Simulation summary

Task: estimate the r2SCAN result for Ca$_{2}$Cu$_{3}$AuGa$_{4}$ (P-4m2, #115).
Answer: plasma frequency 5.90 eV, root mean square (RMS) electron velocity on the Fermi surface 7.79 ×10⁵ m/s, ρλ 11.4 ×10⁻¹⁶ Ω m², ω$_{p}$,min 4.41 eV, maximum plasma frequency 6.51 eV and figure of merit ρλ along the optimal transport axis 9.17 ×10⁻¹⁶ Ω m²

Q: What does r2SCAN+U give for Cs$_{2}$KMnF$_{6}$ (I4/mmm, #139)?
A: The CBM effective mass is 6.00 m₀.

Task: estimate the r2SCAN+rVV10 result for PaTeI$_{2}$ (Cm, #8).
Answer: in-plane effective mass of holes 1.1 m₀, density-of-states mass m$_{d}$* for holes 2.1 m₀, 300 K effective density of valence-band states N$_{V}$ 7.8e+19 per cm³, separation of the two highest valence bands in the VBM spin channel 0.99 eV and magnitude of the VBM offset between spin channels 0.56 eV

Task: estimate the HSE06 result for Pr2MgIrO6 (P21/c) (remark: 4f levels left out).
Answer: computed band gap E$_{g}$ 1.4 eV